First-principles data

hexagonal Ru<sub>7</sub>Ta (space group P-6m2), dilute Au dopant by r2SCAN meta-GGA → heat of solution of Au 0.49 eV, heat of solution of Au at saturation 0.49 eV, change of volume by one atom of Au 2.8 Å³
hexagonal Nb<sub>5</sub>N<sub>6</sub> (space group P6<sub>3</sub>/mcm), dilute Au dopant by DFT (PBEsol) → heat of solution of Au 3.81 eV, heat of solution of Au at saturation 3.81 eV, change of volume by one atom of Au 8.1 Å³